DFT results

Bi2FeO6Ru (R3), -1.6% uniaxial strain along [0001]; MACE-MPA-0 (machine-learned potential); strain energy per atom 0.942 meV/atom; uniaxial stress (tension positive) -1.439 GPa
Mn2Fe3Ni5 (P2/m), -1.5% biaxial strain in the (001) plane; MEAM (force field) (remark: doubtful: it relaxed to a cell whose proportions differ from the given one's by over 8%); strain energy per atom 4.806 meV/atom; mean in-plane stress (negative in compression) -4.505 GPa
Pb2SSe2Sn (Immm), -0.75% uniaxial strain along [100]; PET-OMat-S (machine-learned potential); strain energy per atom 0.217 meV/atom; uniaxial stress (tension positive) -0.325 GPa
Ge3SnTe4 (R-3m), +1.6% biaxial strain in the (10-10) plane; PBEsol; strain energy per atom 4.256 meV/atom; mean in-plane stress (negative in compression) 1.592 GPa
PdPtSi (F-43m), +1.5% biaxial strain in the (001) plane; PBE (remark: doubtful); strain energy per atom 2.410 meV/atom
MoS2Se2W (P-6m2), -3% biaxial strain in the (0001) plane; MACE-MPA-0+D3(BJ) (machine-learned potential); strain energy per atom 29.44 meV/atom; mean in-plane stress (negative in compression) -8.683 GPa
GeSi2N4 (Pm), -2% uniaxial strain along [010]; PET-OMAD-S (machine-learned potential); strain energy per atom 6.029 meV/atom; uniaxial stress (tension positive) -8.763 GPa
MgO8Zn7 (R3m), -1.5% biaxial strain in the (10-10) plane, other dimensions held; PET-OMAD-S (machine-learned potential); strain energy per atom 5.245 meV/atom; mean in-plane stress (negative in compression) -4.911 GPa
HgMgS2 (P3m1), +2% uniaxial strain along [0001], other dimensions held; SevenNet-l3i5 (machine-learned potential); strain energy per atom 2.436 meV/atom; uniaxial stress (tension positive) 1.548 GPa
K2NiF4-type O4Sr2Zr, -3% biaxial strain in the (001) plane; PET-OMat-S (machine-learned potential); strain energy per atom 23.80 meV/atom; mean in-plane stress (negative in compression) -8.585 GPa
HgSSeZn (P3m1), -3.6% biaxial strain in the (10-10) plane; Stillinger-Weber (force field); strain energy per atom 21.69 meV/atom; mean in-plane stress (negative in compression) -4.082 GPa
β-lithium aluminum hydride, +2% uniaxial strain along [001]; PET-OMAD-S+D3(BJ) (machine-learned potential); strain energy per atom 0.497 meV/atom; uniaxial stress (tension positive) 0.995 GPa